First-principles data

Compound, Symmetry, Theory, Effective mass of electrons [m₀]
orthorhombic FeSeS, Pmn2_1, SOGGA, 1.37